Computed values

Formula	Symmetry	System	Functional	Remark	Result
amorphous InGaZnO$_{4}$ cooled from the melt at 270 K/ps	-	O atom (bonded to 1 Ga and 2 Zn; 3.35 Å from the defect) at an O vacancy (charge +2; the missing O was bonded to 2 In and 1 Ga; nearest metals Ga at 2.1 Å, In at 2.4 Å, In at 2.8 Å, Ga at 3.5 Å and In at 3.8 Å)	LAK on r2SCAN geometries	such values missed their lab check; a learned potential made the glass; includes a lasting rearrangement of the glass; the sign means little, as η is near 1	quadrupole coupling C_Q of ¹⁷O -4.87 MHz
CrB-type NbB	-	r2SCAN-relaxed structure, c < a < b	LAK	-	ballistic conductance per area (across the (001) plane) 0.569 ×10¹⁵ S/m²; ballistic conductance per area (across the (100) plane) 0.445 ×10¹⁵ S/m²; ballistic conductance per area (across the (010) plane) 0.554 ×10¹⁵ S/m²; ballistic conductance per area (across the (110) plane) 0.460 ×10¹⁵ S/m²; ballistic conductance per area (across the (101) plane) 0.497 ×10¹⁵ S/m²; ballistic conductance per area (across the (011) plane) 0.569 ×10¹⁵ S/m²
gaseous Mo(CH3)Cl3	-	-	ωB97X-D3(BJ)	-	dipole moment 1.55 D
amorphous GaZnO_x (Ga/Zn = 1/5)	-	O atom (bonded to 2 Ga and 1 Zn; 2.74 Å from the defect) at interstitial H (charge +1; as a hydroxyl; nearest metals Zn at 2.4 Å, Zn at 2.5 Å, Zn at 2.5 Å, Zn at 2.6 Å and Zn at 2.6 Å)	HSE06 on r2SCAN geometries	such values missed their lab check; a learned potential made the glass	quadrupole coupling C_Q of ¹⁷O 5.29 MHz
gaseous CHCCHCO	-	-	PBE0-D3(BJ)	-	shortest C-H distance 1.060 Å; longest C-H distance 1.08 Å; shortest C-C distance 1.200 Å; longest C-C distance 1.41 Å; C-O distance 1.15 Å
amorphous InZnO_x (In/Zn = 1/1)	-	O atom (bonded to 4 In; 3.37 Å from the defect) at interstitial H (charge -1; as H on metal; nearest metals Zn at 1.6 Å, In at 1.9 Å, Zn at 2.4 Å, Zn at 2.7 Å and In at 2.8 Å)	r2SCAN	such values missed their lab check; a learned potential made the glass; usually not the lowest form at this charge	quadrupole coupling C_Q of ¹⁷O 2.95 MHz; field-gradient asymmetry η 0.01
aqueous [HfF3(OH)3]²⁻	-	octahedral, singlet	B3LYP-D4/C-PCM with no outer waters	-	bond length from Hf to F 2.062 Å; bond length from Hf to hydroxide 2.088 Å
gas-phase dissociative electron attachment e⁻ + BH(OEt) → B(OEt) + H⁻	-	-	PBE0-D3(BJ)//ωB97X-D3(BJ)	not checked against measurements	thermochemical threshold energy at 0 K 1.93 eV
non-crystalline In–Ga–Zn oxide with [In]:[Ga]:[Zn] = 5:1:3	-	O atom (bonded to 2 In and 2 Zn; 2.58 Å from the defect) at an O vacancy (charge +2; the missing O was bonded to 2 In and 1 Zn; nearest metals Zn at 2.2 Å, In at 2.3 Å, In at 2.7 Å, Zn at 3.2 Å and In at 3.3 Å)	r2SCAN	such values missed their lab check; a learned potential made the glass	quadrupole coupling C_Q of ¹⁷O 3.64 MHz; field-gradient asymmetry η 0.85
α-PbO2-type TiO2 with 1 Ca for Ti and 1 O vacancy in 12 formula units	-	lowest arrangement found, stress-free	PBEsol	the same calculation in r2SCAN+rVV10 missed its lab check; the rutile cell is partly reconstructed; the rutile cell can't hold a distortion that may lower it; the α-PbO2-type cell is partly reconstructed; these methods wrongly put other TiO2 phases below rutile; the α-PbO2-type cell's phonons weren't tested	energy relative to the rutile phase -45.8 meV per formula unit
SiO$_{2}$ (amorphous, dried, strained exposed Si, 1.4 free OH/nm²)	-	reaction MoO2Cl2 → MoO2Cl2* (in which the surface's O-Si bond parts) at a full inhibitor layer of butanethiol (bound by BuSH → C4H9S* + H*; 0.7 per nm²), 1.45 nm² periodic slab model	HSE06-D3(BJ)//r2SCAN+rVV10	not checked against measurements; one patch of a glass that a learned potential made; the slab has a lower form	reaction energy (from the separated reactants to the adsorbed products) -1.61 eV
aqueous cleavage of the Si-H bond of Si(OSiH3)(SiH3)(OH)-H (a cluster model of silicon with oxygen) by F⁻	-	3 additional explicit H₂O, etchant at 1 mol L⁻¹, associative reaction path	ωB97M-V/SMD//B3LYP-D4	this method missed its lab check; the change with temperature is unreliable	Gibbs energy barrier at 80 °C (largest rise from the reactants or any minimum reached first) 78.5 kJ/mol; log10 of the Eyring rate per bond in s⁻¹ (80 °C, 1 mol/L of etchant) 1.3
isolated neutral H–Sb atom pair	-	lowest electronic state found, unrestricted calculation	scalar-relativistic r2SCAN	-	net number of unpaired spins (0.05 Å apart) 2; net number of unpaired spins (0.07 Å apart) 2; net number of unpaired spins (0.1 Å apart) 2; net number of unpaired spins (0.125 Å apart) 2; net number of unpaired spins (0.15 Å apart) 2; net number of unpaired spins (0.2 Å apart) 2
gas-phase reaction Si(NHtBu)4 → Si(NH2)(NHtBu)3 + Me2C=CH2	-	-	r2SCAN-D4//PBE0-D3(BJ)	not checked against measurements	reaction enthalpy at 298 K 60.4 kJ/mol
gas-phase dissociation SnH2(tBu) → SnH(tBu) + H	-	-	B2GP-PLYP-D3(BJ)//ωB97X-D3(BJ)	not checked against measurements	bond dissociation energy at 0 K 1.94 eV
gaseous MoHBr3	-	-	ωB97M-V//PBE0-D3(BJ)	-	energy of the broken-symmetry singlet relative to the triplet 35.5 kJ/mol
amorphous Al2O3 with 7.2 OH per nm²	-	reaction O-H* + MoF6 → O-MoF5* + HF at a full inhibitor layer of ethanol (bound by EtOH + OH* → C2H5O* + H2O; 5.4 per nm²), 1.11 nm² cell, gas at 10 Pa	transition-state theory on HSE06-D3(BJ)//r2SCAN+rVV10	not checked against measurements; from a constrained structure, not a true saddle; one patch of a glass that a learned potential made; the slab has a lower form; with estimated vibrations	log10 of the net rate per site in s⁻¹, ignoring competing reactions (250 °C) -3.0; log10 of the net rate per site in s⁻¹, ignoring competing reactions (400 °C) -2.6; log10 of the net rate per site in s⁻¹, ignoring competing reactions (550 °C) -2.3
clean W(110) single-crystal surface	-	ordered monolayer of the alcohol C4H10O (R-OH → RO* + ½ H2, R = butyl), molecular coverage 4.04 nm⁻², 2 per periodic cell	optB88-vdW on rev-vdW-DF2 geometries	not checked against measurements; noisy by about 0.05 eV	work function of the uncoated surface 5.07 eV
gaseous MoCl(NH2)⁻	-	sextet, anion of: amidochloromolybdenum	ωB97X-D3(BJ)	a ground state's spin is unsure	zero-point energy 0.645 eV; lowest harmonic wavenumber 70 cm-1; highest harmonic wavenumber 3594 cm-1
a-Si$_{3}$N$_{4}$ with 4.3 NH$_{2}$/nm² and 4.3 NH/nm²	-	etch step (*N)SiF3 + HF(g) + H2O(g) → *NH + H2O(g) + SiF4(g) (HF breaking the last Si-N back bond, with H2O as the proton's relay; once the site has reacted with 2 HF; the site also has a dative bond to *NH2), target Si starting with three Si–F bonds (1.61, 1.61, 1.63 Å) and two Si–N bonds (1.72, 2.15 Å), 1.72 Å bond severed, in-plane cell area 1.16 nm²	RPBE//r2SCAN+rVV10	not checked against measurements; one patch of a glass that a learned potential made; one site of one small amorphous model; the surface is metastable, as it has a lower form	co-adsorption energy of both molecules before reaction (negative if bound) -0.54 eV
gallium phosphide GaP	-	hydrogen at an interstitial site (H$_\text{i}$), charge 0, spin 1/2, about C3v symmetry, nucleus: P with 4 Ga at 2.36 to 2.37 Å, 2.37 Å from the atom with the most spin, mean of 3 alike	DD-PBE0 on HSE06 geometries	this charge is never the stable one	net spin on the atom (in its Voronoi cell) 0.042 electrons
hydroxylated monoclinic ZrO$_{2}$($\bar{1}$11) with 4.5 bridging OH/nm²	-	reaction O-H* + BCl3 → O-BCl2* + HCl (first ligand exchange), 1.33 nm² simulation cell	transition-state theory on rev-vdW-DF2//r2SCAN+rVV10	r2SCAN+rVV10 missed its lab check on barriers	log10 of the rate constant of crossing the barrier in s⁻¹ (from the adsorbed state, 100 °C) -2.0; log10 of the rate constant of crossing the barrier in s⁻¹ (from the adsorbed state, 200 °C) 1.0; log10 of the rate constant of crossing the barrier in s⁻¹ (from the adsorbed state, 300 °C) 3.0; log10 of the rate constant of crossing the barrier in s⁻¹ (from the adsorbed state, 400 °C) 4.4
non-crystalline In–Ga–Zn oxide with [In]:[Ga]:[Zn] = 4:2:3	-	In atom (bonded to 6 O; 3.93 Å from the defect) at an O vacancy (charge +2; the missing O was bonded to 2 In, 1 Ga and 1 Zn; nearest metals Zn at 2.0 Å, In at 2.2 Å, Ga at 2.3 Å, In at 2.6 Å and Zn at 3.1 Å)	r2SCAN	not checked against measurements; a learned potential made the glass; without the cell's charged background, about 0.2 eV higher per unit of positive charge; with the core hole its sign may differ	initial-state In 1s binding-energy shift (relative to its element's mean in the defect-free film) -0.22 eV; initial-state In 1s binding-energy shift (relative to the same atom without the defect) 0.00 eV
Cu	No. 225	C-H interstitial pair, supercell with 108 lattice sites	RPBE on rescaled r2SCAN geometries	not checked against measurements	binding energy (of the most stable configuration found, positive if they attract) 0.010 eV
amorphous In-Ga-Zn oxide (In:Ga:Zn = 2:2:1)	-	O atom (bonded to 1 In and 2 Ga; 3.76 Å from the defect) at interstitial H (charge +1; as a hydroxyl; nearest metals Ga at 2.4 Å, In at 2.5 Å, Zn at 2.8 Å, Ga at 2.9 Å and In at 3.4 Å)	LAK on r2SCAN geometries	such values missed their lab check; a learned potential made the glass	quadrupole coupling C_Q of ¹⁷O 6.29 MHz
SiMe4 adsorbed on a free monolayer of MoS2	-	molecularly adsorbed at 0.72 per nm²	RPBE-D3//r2SCAN+rVV10	not checked against measurements	adsorption energy (negative if bound) -0.42 eV
OH on Si-terminated tetragonal MoSi$_{2}$(112) in the presence of preadsorbed oxygen (12.1 × 10¹⁴ atoms/cm²)	-	periodic surface cell of 1.24 square nanometres	optB88-vdW//rev-vdW-DF2	the same calculation in rev-vdW-DF2 missed its lab check on clean surfaces; the surface itself rearranges; the layer rearranges into a higher form than its reference, and a lower one may exist; the layer has a lower arrangement that the search missed; may include a further rebuilding of the surface	formation energy (against H2O(g) and H2(g)) -1.89 eV; change in adsorption energy from the clean surface (positive if weaker) -0.49 eV
non-crystalline In–Ga–Zn oxide with [In]:[Ga]:[Zn] = 3:1:2	-	H atom (of a hydroxyl; nearest O at 0.966 and 2.52 Å; its O has In at 2.21 Å (which has 5 O), In at 2.26 Å (6 O), In at 2.37 Å (6 O)) at interstitial H (charge +1; as a hydroxyl; nearest metals Ga at 2.7 Å, In at 2.8 Å, In at 2.8 Å, In at 2.8 Å and Zn at 2.9 Å)	HSE06 on r2SCAN geometries	such values missed their lab check, which had only other elements; a learned potential made the glass; includes a lasting rearrangement of the glass	quadrupole coupling C_Q of ²H 0.306 MHz; field-gradient asymmetry η 0.01
clean GaN(10$\bar{1}$0)	-	ordered monolayer of the thiol C12H26S (R-SH → RS* + H*, R = dodecyl, H* on a surface anion), molecular coverage 4.06 nm⁻², 2 per periodic cell	rev-vdW-DF2	this kind of calculation missed its lab check; such changes were mostly too negative	change in work function on coating (the step in the vacuum level, with no band bending) -0.87 eV
(2×2) phase of fcc-site O on Ir(111) at 1/4 ML coverage	-	C atom (bonded to 3 H and C) of intact adsorbed EtOH, adsorption density 0.98 nm⁻²	r2SCAN ΔSCF on r2SCAN+rVV10 geometries	-	core-level C 1s binding energy (from the Fermi level, calibrated to one measured line) 284.37 eV
fragmentation of surface-bound Mo((CH$_{3}$)$_{3}$CNH)(NH$_{3}$) into Mo(NH$_{3}$) and (CH$_{3}$)$_{3}$CNH adsorbates on Mo/N-terminated beta-Mo$_{2}$N(001)	-	-	RPBE//rev-vdW-DF2	-	activation barrier from the adsorbed reactant 0.74 eV
4H-SiC	-	titanium at an interstitial site (Ti$_\text{i}$), 4H polytype, charge +2, spin 1, about C3v symmetry, nucleus: C with 4 Si at 1.87 to 2.05 Å and 1 Ti at 2.09 Å, 2.09 Å from the atom with the most spin, mean of 3 alike	HSE06	-	principal ¹³C hyperfine value (smallest in size) 0.51 MHz; principal ¹³C hyperfine value (middle in size) -1.68 MHz; principal ¹³C hyperfine value (largest in size) -4.81 MHz; core-polarization part of the isotropic ¹³C hyperfine coupling -4.36 MHz